- Zn4BeO5 (space group I-4): r2SCAN meta-GGA ρ 5.50 g/cm³, signed distance to the hull of all other phases (positive above) 33 meV/atom, cohesive energy of the solid 4.26 eV atom⁻¹